Computed values

Hf(HI)NI2 adsorbed on the Hf/N-terminated HfN(100) surface; rev-vdW-DF2; shortest interfacial Hf–N bond, adsorbate Hf to surface N: 2.15 Å; shortest bond from adsorbate Hf to surface Hf: 3.02 Å; shortest interfacial I–Hf bond, adsorbate I to surface Hf: 3.02 Å; shortest interfacial N–Hf bond, adsorbate N to surface Hf: 2.03 Å; largest Hf-I bond length inside the adsorbate: 3.00 Å; d_I–H of the adsorbed species: 1.70 Å
2×1 reconstruction of the clean Si(001) surface, reaction NH3(g) → NH2* + H* (dissociative adsorption) at neighbouring atoms of two dimers in one row (bare Ge and bare Ge), 2.36 nm² simulation cell; transition-state theory on RPBE//r2SCAN+rVV10 (remark: r2SCAN+rVV10 missed its lab check on barriers; a state with two lone dangling bonds may have a lower, spin-polarized form; the adsorbed state is at another site); log10 of the rate constant in s⁻¹ from the adsorbed state at 400 °C: 1.4; log10 of the rate constant in s⁻¹ from the adsorbed state at 600 °C: 4.0; log10 of the rate constant in s⁻¹ from the adsorbed state at 800 °C: 5.6; log10 of the rate constant in s⁻¹ from the adsorbed state at 1000 °C: 6.7
amorphous InGaO_x (In/Ga = 3/1), O atom (bonded to 4 In; 2.62 Å from the defect) at an O vacancy holding two H (charge 0; as two H on metals; the missing O was bonded to 3 In; nearest metals In at 1.9 Å, In at 2.1 Å, In at 2.1 Å, In at 3.7 Å and In at 3.7 Å); r2SCAN meta-GGA (remark: such values missed their lab check; a learned potential made the glass); ¹⁷O quadrupolar coupling constant C_Q: -2.65 MHz; quadrupole asymmetry parameter η: 0.65
wet-etch step in which HF in water breaks the SiH(OH)-Si bond on a Si(100)-like edge of the H-capped Si10 cage, 3 additional explicit H₂O, etchant at 1 mol L⁻¹, associative reaction path; PBE0-D3(BJ)/SMD//B3LYP-D4 (remark: this method missed its lab check); ΔG of the reactant complex vs. separated reactants (25 °C): 10.2 kJ/mol; ΔG for forming the first intermediate, an adduct, from the separate reactants at 25 °C: 53.2 kJ/mol; free energy of the Si–Si cleavage transition state TS2 at 25 °C relative to the reactants at infinite separation: 72.2 kJ/mol; free energy of intermediate 2, with the bond cleaved and a new group on the centre, relative to the isolated reactants at 25 °C: 60.3 kJ/mol; free energy of the third transition state (2 hydrogen transfers) relative to the isolated reactants at 25 °C: 58.7 kJ/mol; Gibbs free energy of the product complex relative to the separated reactants at 25 °C: -49.3 kJ/mol
am-InGaZnO4, O atom (neighbours Zn at 1.90 Å (which has 4 O), Zn at 1.97 Å (5 O), In at 2.11 Å (6 O), Zn at 2.26 Å (5 O)), melt-quench model no. 3, without defects, 1 eV smearing, energy calibration from the experimental ZnO peak position; r2SCAN with half a core hole (remark: not checked against measurements; a learned potential made the glass); oxygen K-edge photoabsorption cross section at peak 1 of 3: 0.91 Mb; O K-edge absorption cross section at the 2nd of 3 peaks: 1.17 Mb; O K-edge NEXAFS cross section at the 3rd of 3 maxima: 0.82 Mb
COOH adsorbed on Mo/N-terminated β-Mo2N(001); r2SCAN+rVV10//rev-vdW-DF2 (remark: the same calculation in rev-vdW-DF2 missed its lab check); formation energy relative to H2O(g), CH4(g) and H2(g): 0.43 eV
aniline adsorbed on bare β-Si3N4(0001), molecular adsorbate, areal density 0.67 nm⁻²; RPA@PBEsol//r2SCAN+rVV10 (remark: not checked against measurements; the surface is metastable, as it has a lower form); Ead (negative values indicate attraction to the surface): -4.18 eV
an extra Li atom in amorphous La2O3, charge +1, Fermi level at mid-gap, mean over cells' lowest sites; PBEsol on r2SCAN geometries (remark: not checked against measurements; a learned potential made the glass; the glass settled further in some cells); dissolution energy relative to bulk Li: -1.81 eV; solution energy (atomic Li reference): -3.49 eV
gaseous MoCl6, name: molybdenum hexachloride; binary-encounter-Bethe (BEB) theory on Hartree-Fock orbitals with an ωB97M-V threshold (remark: not checked against measurements; Hartree-Fock's electronic state may differ from DFT's); total electron impact ionisation cross-section at 12 eV: 0.286 Å²; total electron impact ionisation cross-section at 15 eV: 2.30 Å²; total electron impact ionisation cross-section at 20 eV: 7.50 Å²; total electron impact ionisation cross-section at 30 eV: 14.7 Å²; total electron impact ionisation cross-section at 50 eV: 20.6 Å²; total electron impact ionisation cross-section at 70 eV: 21.7 Å²
methylated amorphous SiO2 with 2.8 × 10¹⁴ Si-CH3/cm² and 1.4 × 10¹⁴ OH/cm² (SiOCH model), reaction [C4H10O3Si]H* + Ru(EtCp)2 → [C4H10O3Si]Ru(EtCp)* + EtCpH (Ru(EtCp)2 = bis(ethylcyclopentadienyl)ruthenium) at a full inhibitor layer of butyltrihydroxysilane (bound by Si(nBu)(OH)3 → SiC4H11O3* + H*; 2.8 per nm²), less one molecule per cell,, 1.45 nm² periodic slab model; r2SCAN+rVV10 (remark: an unconfirmed saddle; one patch of a glass that a learned potential made; the slab may have a lower form); q_Bader of the reacting O atom at the transition state: -1.44 e; q_Bader of the reacting H atom at the transition state: 0.44 e; q_Bader of the reacting Ru atom at the transition state: 0.75 e; q_Bader of the reacting C atom at the transition state: -0.19 e
surface decomposition of H2O* to OH* + H* on the Si termination of CoSi2(111); harmonic transition-state theory on RPBE//rev-vdW-DF2; log10 kf(200 °C) in s⁻¹: 8.9; log10 kf(300 °C) in s⁻¹: 9.5; log10 kf(400 °C) in s⁻¹: 9.9; log10 of the reverse rate constant in s⁻¹ at 300 °C, per site at unit coverages: 3.3; reactive sticking coefficient at 300 °C (log10): -5.8
Hf0.5Zr0.5O2 + 6.25 at.% Ga (cation basis), orthorhombic Pbca, antipolar, with 1.56% of O sites empty to balance the dopant charge, +3% biaxial strain relative to the polar phase's (111) plane, lowest-energy orientation for this phase, one Hf15Zr15Ga2O63 SQS cell; r2SCAN+rVV10; effective coordination number of Ga: 4.5; average bond length of Ga: 1.956 Å; effective coordination number of Hf: 6.7; average bond length of Hf: 2.148 Å; effective coordination number of Zr: 6.5; average bond length of Zr: 2.156 Å
P substituting for Cu at the (112)[1-10] symmetric tilt grain boundary in θ-CuAl2, one solute atom per 0.83 nm²; RPBE (remark: not checked against measurements; the fracture surfaces are metastable); solute-induced change in the work of separation per solute atom in the Rice-Wang model, solute staying where cleavage leaves it (negative = embrittling): -0.94 eV
clean NiAl(110), Mo atom (bonded to O and 4 Cl, and to Ni of the surface) of intact adsorbed MoOCl4, surface coverage 1.08 nm⁻²; r2SCAN ΔSCF on r2SCAN+rVV10 geometries (remark: its lab check passed, but had no case like this; may be in another magnetic state; its calibration, in a metal, may not carry over; at best metastable, as a reacted form is lower; less sure for a transition metal in a compound); Mo 3d5/2 core-level binding energy relative to EF (calibrated against one experimental peak): 229.00 eV
WSi2 (tungsten silicide) in I4/mmm, interstitial Li diffusion; r2SCAN meta-GGA (remark: not checked against measurements; may not be converged with the cell's size); highest saddle-point energy along the Li diffusion path relative to bulk Li: 5.92 eV
polar Pca2₁ phase of Hf0.5Zr0.5O2 with 6.25 cat.% Ce, (111) film with εxx = εyy = 0% in the film plane, one quasirandom Hf15Zr15Ce2O64 supercell, monodomain, index 1 for the long axis, index 3 for the polarization direction relative to fluorite; DFT (PBEsol) (remark: not checked against measurements); elastic stiffness constant C44: 83 GPa; elastic stiffness constant C55: 82 GPa; elastic stiffness constant C66: 119 GPa
(3 NH2 + 1 NH3) per 4 top Al atoms on AlN(0001), reaction N-H* + Hf(NMe2)4 → N-Hf(NMe2)3* + HNMe2 (Hf(NMe2)4 = tetrakis(dimethylamido)hafnium), 1.00 nm² periodic slab model; rev-vdW-DF2//r2SCAN+rVV10 (remark: not checked against measurements; includes a surface proton's move; the polar slab has an unscreened field); overall reaction energy, separated reactants to separated products: -0.94 eV
elementary step BH2F* + * → BH2* + F* on Mo(321); r2SCAN+rVV10//rev-vdW-DF2 (remark: not checked against measurements); reaction energy for separately adsorbed reactants and products: -1.44 eV
gas-phase dissociative electron attachment e⁻ + MoEtCl → MoCl⁻ + C2H5; CCSD(T)//ωB97X-D3(BJ) (remark: not checked against measurements; a ground state's spin is unsure); 0 K thermochemical threshold energy: 1.33 eV
amorphous InGaO_x (In/Ga = 1/1), Ga atom (bonded to 5 O; 2.66 Å from the defect) at an O vacancy holding one H (charge +1; as H on metal; the missing O was bonded to 2 In and 2 Ga; nearest metals In at 2.2 Å, Ga at 2.4 Å, Ga at 2.4 Å, In at 2.8 Å and Ga at 3.4 Å); r2SCAN meta-GGA (remark: such values missed their lab check; a learned potential made the glass; the sign means little, as η is near 1); ⁷¹Ga NMR quadrupolar coupling parameter C_Q: 13.5 MHz; quadrupole asymmetry parameter η: 0.90
α-PbO2-type TiO2 with 1 Mg substituted for Ti and 1 O vacancy per 8 formula units, lowest-energy configuration found, zero stress; DFT-LDA (remark: the same calculation in r2SCAN+rVV10 missed its lab check; these methods wrongly put other TiO2 phases below rutile; the α-PbO2-type cell's phonons weren't tested); ΔE vs. rutile: 3.3 meV per formula unit
Si27C18O45H54 supercell representing low-k OSG (SiCOH) with 2 terminal methyls per 3 Si, one H2O molecule, guest in the most stable position of one cell, its centre 2.92 Å from the nearest atom of the empty glass, nearest guest–host pair H–O at 2.07 Å; r2SCAN+rVV10 (remark: not checked against measurements; the glass is a bond-switching model); insertion energy (from the gas phase, negative when bound): -0.47 eV; E_sol(with ZPE) − E_sol(without ZPE): 0.08 eV
reaction Ir(C2H4)2(Cp)* → Ir(cyclo[CCHCHCHCH])(C2H4)2* + H* on Ir(111); optB88-vdW//rev-vdW-DF2 (remark: this method puts whole depositions too far uphill); reaction energy for separately adsorbed reactants and products: -2.52 eV
elementary step CH2NHC* + * → CHNHC* + H* on Ni(111); r2SCAN+rVV10//rev-vdW-DF2 (remark: not checked against measurements); reaction energy for separately adsorbed reactants and products: 0.16 eV